Calculated properties

[r2SCAN+rVV10] HfF4(100), ligand transfer F* + Si(CH3)4 → CH3* + SiF(CH3)3, which hands CH3 to a top Hf atom (originally bonded to 6 F), 1.52 nm² cell: d(C–Hf) of the new bond in the product = 2.16 Å